Relaxed structures from a DFT study of the reaction GeCl2(g) + Cl* → GeCl3* (insertion in a surface bond) at a surface Sn atom next to Ge on Cl-covered Ge(001)-2×1

They can include metastable forms and reference structures, such as a clean host or a free molecule. Learned potentials proposed many of the starting structures, and made any amorphous part.

A slab (Cl18Ge112H32Sn), relaxed in r2SCAN+rVV10 with the first 64 atoms held:
163
Lattice="16.001 0 0 0 16.001 0 0 0 27.5" pbc="T T F"
H 2 0.829 6
H 6 0.829 6
H 10.001 0.829 6
H 14.001 0.829 6
H 2 3.171 6
H 6 3.171 6
H 10.001 3.171 6
H 14.001 3.171 6
H 2 4.829 6
H 6 4.829 6
H 10.001 4.829 6
H 14.001 4.829 6
H 2 7.171 6
H 6 7.171 6
H 10.001 7.171 6
H 14.001 7.171 6
H 2 8.83 6
H 6 8.83 6
H 10.001 8.83 6
H 14.001 8.83 6
H 2 11.172 6
H 6 11.172 6
H 10.001 11.172 6
H 14.001 11.172 6
H 2 12.83 6
H 6 12.83 6
H 10.001 12.83 6
H 14.001 12.83 6
H 2 15.172 6
H 6 15.172 6
H 10.001 15.172 6
H 14.001 15.172 6
Ge 2 2 7
Ge 6 2 7
Ge 10.001 2 7
Ge 14.001 2 7
Ge 2 6 7
Ge 6 6 7
Ge 10.001 6 7
Ge 14.001 6 7
Ge 2 10.001 7
Ge 6 10.001 7
Ge 10.001 10.001 7
Ge 14.001 10.001 7
Ge 2 14.001 7
Ge 6 14.001 7
Ge 10.001 14.001 7
Ge 14.001 14.001 7
Ge 0 2 8.414
Ge 4 2 8.414
Ge 8.001 2 8.414
Ge 12.001 2 8.414
Ge 0 6 8.414
Ge 4 6 8.414
Ge 8.001 6 8.414
Ge 12.001 6 8.414
Ge 0 10.001 8.414
Ge 4 10.001 8.414
Ge 8.001 10.001 8.414
Ge 12.001 10.001 8.414
Ge 0 14.001 8.414
Ge 4 14.001 8.414
Ge 8.001 14.001 8.414
Ge 12.001 14.001 8.414
Ge 4.025 0 9.818
Ge 7.972 0 9.817
Ge 12.043 0.001 9.81
Ge 15.979 -0.001 9.822
Ge 4.025 4 9.819
Ge 7.976 4 9.821
Ge 12.031 4.001 9.819
Ge 15.981 3.999 9.818
Ge 4.029 8.002 9.83
Ge 7.971 8.003 9.828
Ge 12.015 8.003 9.835
Ge 15.969 8.003 9.825
Ge 4.025 12 9.823
Ge 7.977 11.998 9.827
Ge 12.021 11.995 9.829
Ge 15.972 12.001 9.822
Ge 10.016 0.005 11.127
Ge 2.004 0 11.163
Ge 2.003 4.003 11.163
Ge 10.005 4.008 11.156
Ge 1.996 8.002 11.163
Ge 9.986 8.007 11.188
Ge 1.997 12.002 11.161
Ge 9.997 11.981 11.182
Ge 5.994 0.001 11.298
Ge 5.997 3.998 11.298
Ge 14.011 3.993 11.296
Ge 6.004 7.998 11.323
Ge 13.994 8.006 11.316
Ge 5.999 12.002 11.307
Ge 13.999 12.001 11.309
Ge 14.008 15.998 11.306
Ge 2.007 2.002 12.537
Ge 10.017 1.995 12.507
Ge 2 6.003 12.542
Ge 1.986 10.003 12.538
Ge 2.004 14.001 12.54
Ge 10.02 14.017 12.502
Ge 9.982 5.998 12.551
Ge 9.966 9.991 12.606
Ge 14.016 5.988 12.747
Ge 5.999 1.998 12.751
Ge 14.012 1.997 12.757
Ge 6.005 5.985 12.765
Ge 5.989 10.01 12.777
Ge 13.985 10.01 12.777
Ge 5.995 14.007 12.754
Ge 14.001 14 12.766
Ge 8.101 1.982 14.031
Ge 11.93 5.968 14.043
Ge 8.107 14.05 14.014
Ge 0.096 2 14.078
Ge 3.918 2.001 14.081
Ge 11.921 1.987 14.058
Ge 0.087 5.997 14.087
Ge 3.918 6 14.078
Ge 8.074 5.972 14.101
Ge 0.076 10.003 14.088
Ge 3.898 10.009 14.077
Ge 11.904 10.006 14.123
Ge 0.089 14.002 14.079
Ge 3.915 13.999 14.087
Ge 11.906 13.998 14.07
Ge 8.036 10.09 14.159
Ge 0.742 -0.001 15.334
Ge 3.264 0.002 15.336
Ge 8.743 0.014 15.309
Ge 11.26 -0.001 15.322
Ge 0.744 3.997 15.339
Ge 3.267 4.003 15.335
Ge 8.748 3.951 15.294
Ge 11.264 3.982 15.308
Ge 0.746 8.001 15.333
Ge 3.257 8.005 15.32
Ge 0.734 12.004 15.338
Ge 3.253 12.003 15.345
Ge 8.707 12.117 15.345
Ge 11.47 7.947 15.389
Ge 11.244 12.026 15.372
Sn 8.777 8.025 15.614
Cl 12.602 7.872 17.214
Cl 7.734 12.412 17.237
Cl 7.984 0.049 17.319
Cl 11.995 0.023 17.343
Cl 8.064 3.797 17.333
Cl 11.981 3.999 17.338
Cl 12.087 12.126 17.348
Cl 0.002 0.001 17.354
Cl 3.997 0.003 17.358
Cl 0.002 3.996 17.358
Cl 4.022 4.018 17.351
Cl 0.147 8.005 17.398
Cl 3.918 8.05 17.364
Cl -0.002 12.007 17.359
Cl 3.96 11.989 17.373
Cl 7.377 7.217 17.47
Cl 9.563 9.633 17.89
Cl 6.481 9.954 19.44
Ge 8.187 8.583 19.469
